{"formula": "Fe2Ga2SiO8", "sg": "C2/m", "xc": "PBE+U", "max. atomic spin moment ms [μB]": 4.320}